Computed values

* Ta5Nb3C2N2 (P3m1, trigonal), V_Ta^{0} (site 3 of 5), 48-atom simulation cell: LDA density of states within about 0.4 eV of the Fermi energy 0.419 states/eV per atom
* Ni6CuGe (P-6m2, hexagonal), Fe_Ni (site 1 of 2), site fraction 1/18: PBEsol substitutional energy 0.00 eV
* Ni15AgB8 (Imm2, orthorhombic): AM05 density of states within about 0.4 eV of the Fermi energy 0.616 states/eV per atom
* RuNbO4 (I41md): SevenNet-l3i5 (machine-learned potential) V/N 11.6 Å3/atom
* ZrNi3Ge2 (P63/mmc), neutral Ni vacancy (7-fold site), 36-atom cell: r2SCAN+rVV10 density of states within about 0.4 eV of the Fermi energy 0.600 states/eV per atom
* Mo6CoPt (P4/mmm, tetragonal), V_Co^{0}, 32-atom cell, μi = μi(pure element): r2SCAN ΔEf 1.57 eV
* Hg2Mg3ZnSSe5 (Cm): PET-OMAD-S (machine-learned potential) V/N 25.7 Å3/atom
* TaNb2Ge6 (C222, orthorhombic), Bi_Ge (next to 5 Ge, 2 Nb and 3 Ta), 16.7% Bi-doped: r2SCAN+SOC density of states within about 0.4 eV of the Fermi energy 0.359 states/eV per atom
* IrNi6Cu (P4/mmm, tetragonal), Zn_Ir, site fraction 1/4: r2SCAN lattice constant a 3.551 Å, cell length c 7.044 Å, mean dopant-site bond length (CN = 12) 2.511 Å, volumetric strain based on volume per atom -0.707 %
* In2TeS (Pmn21, orthorhombic): PBEsol V/N 27.4 Å3/atom
* VIr2 (I41/amd), (101) surface, 3.7 Å film: MACE-MPA-0 (machine-learned potential) surface energy 2.78 J m-2
* La2AgAuSi2 (C2/m, monoclinic): HSE06 (remark: doubtful: the cell and its end members may not have kept one structure) excess enthalpy over a mechanical mixture of P63/mmc LaAuSi and P63/mmc LaAgSi 3.035 meV per atom
* (10-10)-oriented TiNi2 surface (P63/mmc, hexagonal), film 12.2 angstroms in thickness: r2SCAN+rVV10 density of states within about 0.2 eV of the Fermi energy 1.254 states/eV per atom
* BaRhIrSn2 (I-4m2), (100) surface, 8.9 Å film: r2SCAN+SOC work function Φ 3.79 eV
* Cs2PtP2 (C2/c, monoclinic), As_P, site fraction 1/12: AM05 (remark: doubtful: it includes the strain energy of another functional's geometry) substitutional energy 0.15 eV
* MnZnTi2O6 (R3), Al substituting for Zn, 1 in 4: r2SCAN (remark: doubtful: the run may have ended in a false, metastable or unconverged electronic or spin state) net magnetic moment of the simulation cell (spin only) 21 μ_B
* Zr5Cu2Al (I4/mmm): r2SCAN density of states within about 0.2 eV of the Fermi energy 0.764 states/eV per atom
* AcHgO6I (P312, trigonal), I_i^{0}, 27-atom simulation cell: LAK net magnetic moment of the simulation cell (spin only) 1 μ_B, largest atomic spin magnetic moment 0.479 μ_B
* (110)-oriented W2MoGe2Si4 surface (I4mm, tetragonal), film 4.6 angstroms in thickness: r2SCAN+SOC density of states within about 0.2 eV of the Fermi energy 0.645 states/eV per atom
* LaInOSe2 (P4/nmm, tetragonal): PBEsol V/N 22.4 Å3/atom
* PdAu3In2 (C2/m, monoclinic): HSE06 density of states within about 0.4 eV of the Fermi energy 0.260 states/eV per atom
* HfZrSnSe6 (R3, rhombohedral), 2D form, N = 2 layers: optB88-vdW electron affinity 5.91 eV
* Al4NAs3 (C2, monoclinic), V_Al^{0} (next to 4 As), 48-atom cell, μi = μi(pure element): LDA (remark: doubtful: it includes the strain energy of another functional's geometry) ΔEf 2.56 eV
* In4PAsSb2 (I-42m, tetragonal), Mg_In, site fraction 1/16: MACE-MPA-0 (machine-learned potential) substitutional energy -0.51 eV